Computed values

At the r²SCAN level, MgNi₁₁ (space group C2/m) shows an energy of formation of 0.00 eV/atom. According to HSE, BaSrScNbO₆ (space group F4̄3m) has a net moment of 0.00 μB/atom. At the HSE level, dithallium oxide (space group R3̄m) shows a calculated band gap of 1.13 eV. At the DD-r2SCANH with spin-orbit coupling level, K₂CuRhCl₆ (space group P4/mnc) shows an excess of the least direct gap over the band gap by DD-r2SCANH of 0.44 eV. According to HSE, CeRuTe (space group F-43m) has a calculated band gap of 0.84 eV. At the r²SCAN level, FeGaO3 (space group Cm) shows a density of 5.35 g/cm³, an energy above competing phases of 40 meV/atom and a cohesive energy of 5.05 eV/atom. In experiments on FeGaO3 (Pna21), the density is 5330 kg/m³. At the r²SCAN level, TlLuMo₂O₈ (space group P3̄m1) shows a density of 5.09 g/cm³, an energy above competing phases of 8 meV/atom and a cohesive energy of 5.78 eV/atom. According to r²SCAN, GdRe₂SiC (space group Cmcm) has a largest atomic moment of 7.00 μB, a magnetisation of 0.00 T, a size of the spin polarisation at Fermi level of 0.0 % and a lead of parallel spins over the best other order of -6 meV per magnetic atom. At the r²SCAN level, EuNi₅As₃ (space group Cmcm) shows a density of 8.44 g/cm³, an energy above competing phases of -55 meV/atom, a cohesive energy of 4.36 eV/atom and a states at Fermi level of 0.55 per eV per atom. At the GGA-PBE level, W2B (space group I4/mcm) shows a density of 16.86 g/cm³, an energy above competing phases of -15 meV/atom, a cohesive energy of 7.94 eV/atom and a states at Fermi level of 0.60 per eV per atom. Experimentally, it has a density of 17.09 g/cm³ (tetragonal, theoretical density). According to r²SCAN, Li₃TcO₅ (space group P1̄) has a density of 3.89 g/cm³, an energy above competing phases of 36 meV/atom and a cohesive energy of 4.68 eV/atom. At the r2SCAN+U level, Cs3Co2O5 (space group P212121) shows an energy of formation of -1.36 eV/atom. According to GGA-PBE, Cr₃AlSi₅ (space group C2) has a volume of 12.2 Å³/atom. According to r2SCAN+U, RaMnO₂ (space group C2/c) has a density of 7.13 g/cm³ and an energy above competing phases of 53 meV/atom. According to HSE, NaLi2NbO4 (space group I-42m) has an energy of formation of -2.40 eV/atom. According to r2SCAN+rVV10, K2Pt3O8 (space group C2/m) has a density of 6.77 g/cm³, an energy above competing phases of 38 meV/atom, a cohesive energy of 4.24 eV/atom and a states at Fermi level of 0.07 per eV per atom.